r²SCAN predicts that Si on Hf's site next to Sr on Hf's site in HfO2 in Pca21 has a metastable trap level Et − Ev (−1/−2) of 0.70 eV and a metastable trap level Et − Ev (−2/−3) of 4.88 eV.